Computed values

| crystal | symmetry | case | method | remark | result |
|---|---|---|---|---|---|
| palladium zinc phosphide (Pd₈Zn₂P) | P4/mmm | neutral zinc monovacancy, relative to the pure elements, supercell of 44 atoms | GAM | doubtful: it includes the strain energy of another functional's geometry | formation energy 2.60 eV |
| zirconium ruthenium aluminum carbide (Zr₄RuAlC₂) | P6̄m2 | - | DFT (LDA) | doubtful: it includes the strain energy of another functional's geometry | formation energy -0.61 eV per atom |
| strontium orthovanadate | R3̄m | substitutional lutetium on the strontium site (10-fold site), 1 out of 6 | r2SCAN+D3(BJ)-ATM | - | net spin moment of the cell 1 μB; largest spin moment on one atom 0.724 μB |
| YCo2P2 | P4/nmm | (100) surface, 3.9 Å film | DFT-PBEsol | - | density of states within about 0.2 eV of the Fermi level 0.663 states/eV per atom; largest spin moment on one atom 0.630 μB |
| SrPdIn intermetallic | Pnma | (001) surface, 4.2-Å-thick slab | DFT-HSE06 | doubtful | density of states within about 0.2 eV of the Fermi level 0.581 states/eV per atom |
| vanadium titanium oxide (V₂Ti₂O₇) | C2/m | - | PBEsol+DMFT | - | computed band gap 1.19 eV |
| Pt₈PdAl₂ intermetallic | C2/m | (100) surface, 13.3-Å-thick slab | DFT-HSE06 | - | computed band gap 0.00 eV |
| CaMgS₂O₈ | P3̄m1 | substitutional copper on the magnesium site, 1 out of 6 | revM06 | doubtful | computed widest gap near the Fermi level 6.691 eV |
| Y3NiIn5 | - | (10-10) film, about 13 Å thick (on the ordered crystal's own axes) | DFT (LDA) | - | work function 3.86 eV |
| ordered Mg₀.₅Cd₀.₂₅Hg₀.₂₅Se | Cm | - | DFT-HSE06 | - | computed band gap 1.42 eV |
| V₇Mo intermetallic | R3̄m | - | DFT-r2SCAN | - | density of states within about 0.4 eV of the Fermi level 1.431 states/eV per atom |
| TaMn4Cr | Amm2 | - | DFT-r2SCAN | doubtful | magnetic moment 1.43 μB per atom |
| Zr4AuGaN2 | P-6m2 | neutral Ga vacancy, 32-atom cell, from the pure elements | DFT-PBEsol | - | formation energy 3.02 eV |
| Si₅C | Cmc2₁ | neutral carbon monovacancy, 60 atoms per supercell | HSE12s | doubtful: the average over energy may be far from the value at the Fermi level itself, and can even change the other way | density of states within about 0.4 eV of the Fermi level 0.032 states/eV per atom |
| Mg₃ScPt₁₂ intermetallic | P4/mmm | neutral scandium-on-magnesium antisite defect (site 1 of 2), relative to the pure elements, supercell of 32 atoms | DFT-HSE06 | doubtful: it includes the strain energy of another functional's geometry | formation energy -2.24 eV |
| 2H-tantalum diselenide | P6₃/mmc | substitutional carbon on the selenium site, 1 out of 16 | r2SCAN+D3(BJ) | - | lattice constant a 3.446 Å; lattice constant c 12.96 Å; mean distance from the doped site to its 3 nearest neighbours 2.077 Å; change in volume per atom -0.071 % |